First-principles data

With PBEsol (partly with r2SCAN force constants) + T-matrix and Boltzmann transport, we obtain for a Ba_Si center in 3C-silicon carbide [F4̄3m] (charge state +2, 4 unpaired electrons, free-carrier scattering neglected, defect concentration 1 × 10²⁰ cm⁻³) (remark: the same calculation in r2SCAN missed its lab check on dopants that give free carriers; the defect's scattering is probably a little low; leaves out scattering by the defect's spin or reorientation; may not be converged in the phonon mesh) a 300 K lattice thermal conductivity with phonon MFPs boundary-limited to 20 nm of 28.0 W/m-K, a 300 K lattice thermal conductivity with phonon MFPs boundary-limited to 100 nm of 59.2 W/m-K and a 300 K lattice thermal conductivity with phonon MFPs boundary-limited to 1000 nm of 91.8 W/m-K.
With r2SCAN + T-matrix and Boltzmann transport, we obtain for a Ga_Mg center in rock-salt magnesia (+1 charge state, 1 × 10²⁰ defects per cm³, excluding phonon scattering by free carriers) (remark: this method missed its lab check on dopants that give free carriers) a lattice thermal conductivity κL at 300 K in the mass-only approximation for defect scattering of 45.5 W/m-K.
With r2SCAN + T-matrix and Boltzmann transport, we obtain for a Si_As center in zinc-blende aluminum arsenide [F4̄3m] (-1 charge state, 1 × 10²⁰ defects per cm³, excluding phonon scattering by free carriers) (remark: this method missed its lab check on dopants that give free carriers; the defect's scattering is probably a little low) a 300 K lattice thermal conductivity with phonon MFPs boundary-limited to 20 nm of 8.40 W/m-K, a 300 K lattice thermal conductivity with phonon MFPs boundary-limited to 100 nm of 21.1 W/m-K and a 300 K lattice thermal conductivity with phonon MFPs boundary-limited to 1000 nm of 44.6 W/m-K.
With r2SCAN + T-matrix and Boltzmann transport, we obtain for a Nb_Al center in sapphire (aluminium oxide) (orientation-averaged, defect charge -1, spin moment 3 μB, neglecting scattering by free electrons and holes) (remark: this method missed its lab check on dopants that give free carriers; the defect's scattering is probably a little low; leaves out scattering by the defect's spin or reorientation) a lattice thermal conductivity (LTC) with 1 × 10^17 defects/cm^3 at T = 300 K of 39.5 W/m-K, a 300 K lattice thermal conductivity at a defect density of 1E18 cm-3 of 39.3 W/m-K, a lattice thermal conductivity at 300 K for a defect concentration of 1 × 10¹⁹ cm⁻³ of 37.4 W/m-K, a lattice heat conductivity for 1 × 10²⁰ defects per cubic centimetre at 300 K of 28.3 W/m-K and a lattice thermal conductivity (LTC) with 1 × 10^21 defects/cm^3 at T = 300 K of 13.7 W/m-K.